First-principles data

tetragonal YSi2 (001) on top of InGa3N4 (010) [wurtzite (11-20)] by r2SCAN+rVV10 with HSE06 band edges (remark: this method failed a lab check: a barrier's change between two metals on one substrate) → Schottky barrier to the conduction band 0.16 eV, Schottky barrier to the valence band 2.02 eV